Calculated properties

At the r2SCAN+SOC level, a (101) slab of TaPd (space group P4/mmm) (d_slab = 11.5 Å) shows a surface energy of 2.30 J/m².